Calculated properties

Formula  Symmetry  Method  Result
Al₂LaKSi₂  P3̄m1  DFT-r2SCAN  bulk modulus B 48 GPa
SrBi2  P21/m  r2SCAN+rVV10  mass density 8.27 g/cc; energy relative to competing phases -13 meV per atom; energy of cohesion 3.07 eV per atom; DOS at the Fermi level 0.23 per eV per atom